Computed values

clean W(110) surface, reaction [C4H9S]* + Ta(NtBu)(NMe2)3 → NMe2* + [C4H9S]Ta(NtBu)(NMe2)2 (Ta(NtBu)(NMe2)3 = (tert-butylimido)tris(dimethylamido)tantalum) at a full inhibitor layer of butanethiol (bound by BuSH → C4H9S* + ½ H2; 6.1 per nm²), 1.48 nm² slab cell, gas phase at 10 Pa; transition-state theory on r²SCAN+rVV10 (remark: not checked against measurements; an inhibitor lifts off the surface, over an unknown barrier; from a constrained structure, not a true saddle; with estimated vibrations); log10 of the prefactor of the reaction from the adsorbed state in s⁻¹ at 250 °C: 9.1; log10 k_fwd (k_fwd in s⁻¹, adsorbed reactant) at 250 °C: -81.6
clean TiN(100) surface, reaction Ru(tmm)(CO)3 → Ru(tmm)(CO)2* + CO* (Ru(tmm)(CO)3 = tricarbonyl(trimethylenemethane)ruthenium) at a full inhibitor layer of diethyl sulfide (bound by Et2S → C2H5S* + C2H5*; 2.2 per nm²), 1.78 nm² slab cell, gas phase at 10 Pa; transition-state theory on r²SCAN+rVV10 (remark: not checked against measurements; a higher saddle may lie on the way; an unconfirmed saddle; other bonds change too; with estimated vibrations); log10 of the prefactor of the reaction from the adsorbed state in s⁻¹ at 250 °C: 13.1; log10 k_fwd (k_fwd in s⁻¹, adsorbed reactant) at 250 °C: -7.9